First-principles data

Crystal & Symmetry & Case & Theory & Computed band-gap energy [eV] \\
\hline
Ca$_3$PdAl$_3$Ge$_2$ & P$\bar{6}$2m & (10$\bar{1}$0) slab, 12.0 Å thick layer & HSE & 0.00 \\